* Mn2B3 (Cmcm): r2SCAN (remark: the magnetic order is undecided) magnetization M 0.00 μB per atom
* TaVGa (Cmcm): r2SCAN magnetization M 0.00 μB per atom
* InSnF3 (Cm): r²SCAN+rVV10 magnetization M 0.00 μB per atom
* columbite-type nickel metavanadate (Pbcn): HSE06 magnetization M 0.22 μB per atom
* Fe₅Ga₃Ge₂ (P4/mmm): r2SCAN magnetization M 0.00 μB per atom
* Cu₂ZnSiSe₃S (Cm): r2SCAN magnetization M 0.00 μB per atom
* ye'elimite (C4A3$) (I-43m): r2SCAN magnetization M 0.00 μB per atom
* ZrNbSe₄ (P2/m): r²SCAN+rVV10 magnetization M 0.00 μB per atom
* In₂Cr₃O₈ (C2/m): HSE06 (remark: the magnetic order is undecided) magnetization M 0.00 μB per atom
* NiAs-type TiSb (P63/mmc): rev-vdW-DF2 magnetization M 0.00 μB per atom
* MgCu₄Sn (F-43m): r2SCAN magnetization M 0.00 μB per atom
* Sm₃Rh₂Ge₃ (Cmcm): r2SCAN (remark: 4f moments left out) magnetization M 0.00 μB per atom